First-principles data

Crystal & Case & Theory & Ir Bader charge (ground state) [e] & Bader charge on core-ionised Ir, counting the hole's positive charge [e] \\
\hline
adsorbate-free Ir(111) & surface Ir atom (bonded to 9 Ir, and to N of the adsorbate; 0.1 Å above the adsorbate-free surface's top heavy atom) beside intact adsorbed tBuNH2, coverage 0.98 per nm² & r2SCAN on r2SCAN+rVV10 geometries & 0.11 & -0.05 \\